Calculations on HfF4·3H2O (P21/c) with r2SCAN+rVV10 yield an elastic stiffness C44 of 23.7 GPa, an elastic stiffness C55 of 11.7 GPa, an elastic stiffness C66 of 10.3 GPa, an elastic stiffness C15 of -2.1 GPa, an elastic stiffness C25 of -12.3 GPa and an elastic stiffness C35 of -14.1 GPa.

With DFT-r2SCAN, we obtain for MnCo$_4$Ga$_3$ (Pmmm) an elastic stiffness C44 of 66.9 GPa, an elastic stiffness C55 of 139 GPa and an elastic stiffness C66 of 135 GPa.

Calculations on ZrPdCuAl (F$\bar{4}$3m) with DFT-r2SCAN yield an elastic stiffness C11 of 184 GPa, an elastic stiffness C12 of 135 GPa and an elastic stiffness C44 of 54.6 GPa.

Calculations on Nb$_3$MoGa$_2$C$_2$ (P3m1) with DFT-r2SCAN yield an elastic stiffness C11 of 317 GPa, an elastic stiffness C12 of 97.7 GPa, an elastic stiffness C13 of 154 GPa, an elastic stiffness C33 of 289 GPa, an elastic stiffness C44 of 147 GPa and an elastic stiffness C14 of 3.3 GPa.

Calculations on LaIrF7 (P21/c) with DFT-r2SCAN yield an elastic stiffness C46 of -19.8 GPa.

Calculations on Y$_3$Ir$_8$B$_6$ (Fmmm) with DFT-r2SCAN yield an elastic stiffness C11 of 479 GPa, an elastic stiffness C12 of 121 GPa, an elastic stiffness C13 of 144 GPa, an elastic stiffness C22 of 381 GPa, an elastic stiffness C23 of 174 GPa and an elastic stiffness C33 of 426 GPa.

With r2SCAN+U, we obtain for Ba2FeRhO6 (Fm-3m) an elastic stiffness C11 of 263 GPa, an elastic stiffness C12 of 112 GPa and an elastic stiffness C44 of 99.0 GPa.

With DFT-r2SCAN, we obtain for Sc3CoAl (C2/m) an elastic stiffness C11 of 128 GPa, an elastic stiffness C12 of 66.5 GPa, an elastic stiffness C13 of 40.2 GPa, an elastic stiffness C22 of 108 GPa, an elastic stiffness C23 of 63.0 GPa and an elastic stiffness C33 of 94.9 GPa.